Calculated properties

- BaMg₂Cu [No. 63]: r²SCAN unscreened plasma energy of the conduction electrons 3.62 eV, lowest principal unscreened plasma frequency 2.61 eV, energy of the lowest-lying plasmon 8.92 eV, localised surface plasmon Q factor (−ε1/ε2) for 633 nm light 0.20, solar absorptance αs (opaque) 35 %, T_lum (film thickness 10 nm) 24 %
- ScMn₂Al₄ [No. 139]: r²SCAN unscreened plasma energy of the conduction electrons 3.03 eV, energy of the lowest-lying plasmon 16.23 eV, solar absorptance αs (opaque) 46 %, T_lum (film thickness 10 nm) 27 %, mean interband ε″ (800–2500 nm) 34
- AgMgSn2Te4 [P2/m]: r2SCAN+rVV10 unscreened plasma energy of the conduction electrons 3.08 eV, lowest principal unscreened plasma frequency 2.80 eV, energy of the lowest-lying plasmon 15.03 eV, interband absorption edge 0.31 eV, solar absorptance αs (opaque) 54 %, T_lum (film thickness 10 nm) 25 %
- SrCaLa₂In₄ [No. 166]: r²SCAN unscreened plasma energy of the conduction electrons 4.26 eV, energy of the lowest-lying plasmon 10.23 eV, localised surface plasmon Q factor (−ε1/ε2) for 633 nm light 0.26, solar absorptance αs (opaque) 39 %, T_lum (film thickness 10 nm) 21 %, bandwidth of hyperbolic dispersion 0.00 eV
- Nb₄GaC₂N [No. 187]: r²SCAN unscreened plasma energy of the conduction electrons 4.70 eV, lowest principal unscreened plasma frequency 3.14 eV, energy of the lowest-lying plasmon 19.38 eV, solar absorptance αs (opaque) 44 %, T_lum (film thickness 10 nm) 22 %, bandwidth of hyperbolic dispersion 0.00 eV
- Ta2NbRu3 [Pmma]: r²SCAN unscreened plasma energy of the conduction electrons 4.30 eV, lowest principal unscreened plasma frequency 2.65 eV, energy of the lowest-lying plasmon 15.04 eV, solar absorptance αs (opaque) 41 %, T_lum (film thickness 10 nm) 14 %, bandwidth of hyperbolic dispersion 0.00 eV
- La₆AlSi₂ [No. 71]: r²SCAN unscreened plasma energy of the conduction electrons 1.56 eV, lowest principal unscreened plasma frequency 1.26 eV, energy of the lowest-lying plasmon 12.10 eV, localised surface plasmon Q factor (−ε1/ε2) for 633 nm light 0.11, solar absorptance αs (opaque) 41 %, T_lum (film thickness 10 nm) 23 %
- La2Pd2Pt6Sb [Amm2]: r²SCAN unscreened plasma energy of the conduction electrons 3.42 eV, lowest principal unscreened plasma frequency 2.37 eV, energy of the lowest-lying plasmon 11.88 eV, localised surface plasmon Q factor (−ε1/ε2) for 633 nm light 0.22, solar absorptance αs (opaque) 40 %, T_lum (film thickness 10 nm) 24 %
- Sr₃MgIn₂ [No. 65]: r²SCAN unscreened plasma energy of the conduction electrons 4.75 eV, lowest principal unscreened plasma frequency 4.52 eV, energy of the lowest-lying plasmon 9.91 eV, localised surface plasmon Q factor (−ε1/ε2) for 633 nm light 0.45, solar absorptance αs (opaque) 37 %, T_lum (film thickness 10 nm) 34 %
- Mg₄Au₃Sn [No. 166]: r²SCAN unscreened plasma energy of the conduction electrons 7.71 eV, lowest principal unscreened plasma frequency 7.55 eV, energy of the lowest-lying plasmon 11.29 eV, localised surface plasmon Q factor (−ε1/ε2) for 633 nm light 2.5, solar absorptance αs (opaque) 15 %, T_lum (film thickness 10 nm) 25 %
- Ti₆Pt₇Al₁₆ [No. 225]: r²SCAN unscreened plasma energy of the conduction electrons 2.67 eV, solar absorptance αs (opaque) 47 %, T_lum (film thickness 10 nm) 20 %, mean interband ε″ (800–2500 nm) 28
- Pd₁₂PtSn₃ [No. 123]: r²SCAN unscreened plasma energy of the conduction electrons 2.58 eV, lowest principal unscreened plasma frequency 2.14 eV, localised surface plasmon Q factor (−ε1/ε2) for 633 nm light 0.31, solar absorptance αs (opaque) 34 %, T_lum (film thickness 10 nm) 19 %, bandwidth of hyperbolic dispersion 0.00 eV
- Sc₃Cu₄Ga₂ [No. 12]: r²SCAN unscreened plasma energy of the conduction electrons 4.23 eV, lowest principal unscreened plasma frequency 3.49 eV, energy of the lowest-lying plasmon 13.54 eV, localised surface plasmon Q factor (−ε1/ε2) for 633 nm light 0.66, solar absorptance αs (opaque) 39 %, T_lum (film thickness 10 nm) 41 %
- Zr₅As₂Te₄ [No. 166]: r2SCAN+rVV10 unscreened plasma energy of the conduction electrons 2.00 eV, lowest principal unscreened plasma frequency 1.05 eV, energy of the lowest-lying plasmon 17.92 eV, solar absorptance αs (opaque) 48 %, T_lum (film thickness 10 nm) 29 %, bandwidth of hyperbolic dispersion 0.00 eV
- Ni8GaP2 [P-1]: r²SCAN unscreened plasma energy of the conduction electrons 3.29 eV, lowest principal unscreened plasma frequency 2.69 eV, energy of the lowest-lying plasmon 19.87 eV, localised surface plasmon Q factor (−ε1/ε2) for 633 nm light 0.17, solar absorptance αs (opaque) 41 %, T_lum (film thickness 10 nm) 28 %
- TiNiRhSn [No. 216]: r²SCAN unscreened plasma energy of the conduction electrons 3.24 eV, energy of the lowest-lying plasmon 14.59 eV, solar absorptance αs (opaque) 49 %, T_lum (film thickness 10 nm) 23 %, mean interband ε″ (800–2500 nm) 26